Computed values

trigonal Sc4Ag2ZnSn2 (P-3m1) by r²SCAN → modulus of rigidity 18 GPa, E-modulus 48 GPa